First-principles data

| crystal | symmetry | functional | result |
|---|---|---|---|
| FeLa6Te2 | P-62m, no. 189 | r2SCAN+rVV10 | volume 30.8 A^3/atom |
| Hf2PtV | P4/mmm, no. 123 | r²SCAN | saturation magnetization 0.31 T; spin polarisation at the Fermi level -44 % |
| CaLaMg2In2 | P-3m1 | r²SCAN | Im ε_inter at ħω = 3 eV 9.8; Im ε_inter at ħω = 5 eV 4.7 |
| C4HBr2NO2 | P2_1/c, no. 14 | r2SCAN+rVV10 | electron density-of-states effective mass 9.9 m_e; effective density of states for electrons at T = 300 K 7.8e+20 per cm³; energy separation between the two lowest conduction bands 0.00 eV; hole mass 2.7 m_e; density of states effective mass of holes 4.4 m_e; effective DOS N_v (T = 300 K) 2.3e+20 per cm³ |
| CGaTa2 | R3m, no. 160 | r²SCAN | average QTAIM atomic volume of Ta 13.9 Å³; average QTAIM atomic volume of Ga 18.1 Å³; average QTAIM atomic volume of C 10.7 Å³ |
| Cs3YF6 | P21/c | r²SCAN | average QTAIM atomic volume of Cs 37.2 Å³; average QTAIM atomic volume of Y 12.3 Å³; average QTAIM atomic volume of F 18.7 Å³ |
| CoLa4Ni3 | Pmm2, no. 25 | r²SCAN | avg. Bader charge (La) 1.10 e; avg. Bader charge (Co) -1.07 e; avg. Bader charge (Ni) -1.11 e |
| C10H16N10S2Zn | C2/c, no. 15 | r2SCAN+rVV10 | principal EFG component V_zz at the Zn site 2.85 ×10²¹ V/m²; EFG asymmetry parameter η at the Zn site 0.29; absolute value of eQV_zz/h at the zinc nucleus 8.41 MHz; highest ν_NQR(Zn) 2.48 MHz; principal EFG component V_zz at the S site 20.2 ×10²¹ V/m²; EFG asymmetry parameter η at the S site 0.04 |
| Sb3SnZn3 | R-3, no. 148 | r2SCAN+rVV10 | ρλ product along the least favorable axis 49.8 ×10⁻¹⁶ Ω m² |
| PtSiTm | Pnma, no. 62 | r²SCAN | shortest Pt–Si bond length 2.48 angstrom; shortest Tm–Si bond length 2.93 angstrom |
| hexagonal antiperovskite Ba3BiN | - | r2SCAN+rVV10 shifted to the HSE06 gap | calculated E_onset − E_g 0.19 eV; lowest photon energy with direct absorption coefficient α_dir ≥ 10 μm⁻¹ 1.92 eV; absorption coefficient at 589 nm from direct transitions 15 per μm; photovoltaic efficiency limit of a 0.5 μm film from direct optical transitions 26.3 % |
| CaIn4Sn | Cmcm | r²SCAN | abs. cross section per particle volume (small sphere in water, 400–700 nm) 8.6 μm²/μm³; abs. cross section per particle volume (small sphere in water, 700–1350 nm) 1.5 μm²/μm³ |
| CoNi2Sc4 | R-3m, no. 166 | r²SCAN | calculated energy band gap 0.00 eV |
| F8PaRb3 | I4/mmm, no. 139 | r2SCAN shifted to the HSE06 gap | lowest photon energy with direct absorption coefficient α_dir ≥ 1 μm⁻¹ 6.88 eV; calculated E_onset − E_g 0.10 eV; lowest photon energy with direct absorption coefficient α_dir ≥ 10 μm⁻¹ 7.00 eV; absorption coefficient at 589 nm from direct transitions 0.00 per μm; photovoltaic efficiency limit of a 0.5 μm film from direct optical transitions 0.0 % |
| CaCoSi3 | I4mm, no. 107 | r²SCAN | 3d orbital population per Co atom (occupied states) 8.1; occupied Co 3d band center relative to the Fermi level -1.94 eV; 3p orbital population per Si atom (occupied states) 3.0; occupied Si 3p band center relative to the Fermi level -3.74 eV |
| F6NaRb4 | R-3c, no. 167 | HSE | largest magnitude of the magnetisation integrated over one F-centred atomic sphere 0.17 μ_B |